Compound; Space group; System; Method; Remark; Result
Ca2B2SiO7; P-421m; -; GLLB-SC; -; CBM effective mass 0.57 m_e
rhombohedral BiSb3S3; #166; -; r2SCAN+D3(BJ); -; near-Fermi-level density of states (DOS, window half-width ≈ 0.4 eV) 0.085 states/eV per atom
triclinic AgAuGa2S8; #2; -; PBEsol; -; formation energy from the elements -0.19 eV per atom
monoclinic VPtSe4; #12; -; rev-vdW-DF2; -; V/N 20.8 Å³ per atom
W3Pd2; I4/mmm; -; PBEsol+SOC; -; near-Fermi-level density of states (DOS, window half-width ≈ 0.2 eV) 0.766 states/eV per atom
triclinic ZnSnGePAs; #1; -; r²SCAN; -; "a 3.950 angstrom; lattice constant b 4.811 angstrom; c 6.256 angstrom; crystal density 5.484 g cm⁻³; mean distance to the closest neighbouring atom 2.453 angstrom; shortest Sn–X distance (X in the first shell) 2.581 angstrom"
hexagonal CsAcTe2; #194; -; SevenNet-l3i5 (machine-learned potential); -; "G_VRH 7.69 GPa; Hill Young's modulus E_H 20.42 GPa; C11 33.10 GPa; C12 17.77 GPa; C13 14.36 GPa; C33 22.82 GPa"
hexagonal Ti2ZrC; #194; -; PBEsol; -; calculated band gap E_g 0.00 eV
BiInSe3; R3m; -; r2SCAN+D3(BJ); -; orientationally averaged effective hole mass (harmonic average) 0.531 m_e
monoclinic In3GaAl2Sb5P; #8; -; PET-MAD-S 1.6 (machine-learned potential); -; lowest zone-center optical phonon frequency (negative if imaginary) 37.34 1/cm
monoclinic Sr2SnS3; #15; -; PBEsol+D3; doubtful: it includes the strain energy of another functional's geometry; formation energy from the elements -1.82 eV per atom
trigonal Ca3Al3Si2TaO14; #150; -; PBEsol; -; incompressibility 110 GPa
tetragonal Ru8Ge; #139; -; PBEsol; -; near-Fermi-level density of states (DOS, window half-width ≈ 0.2 eV) 0.867 states/eV per atom
triclinic C14H14Cl2N2OZn; #2; at p = 1 GPa; rVV10; doubtful: the cell isn't fully relaxed; orientationally averaged effective hole mass (harmonic average) 1.838 m_e
rhombohedral Sn3Ge6Si5; #160; -; PET-MAD-S 1.6 (machine-learned potential); -; lowest zone-center optical phonon frequency (negative if imaginary) 31.69 1/cm
rhombohedral MgBe2Zn2S5; #160; ε_biax = -2% in the (10-10) plane; r²SCAN; -; CBM effective mass 0.43 m_e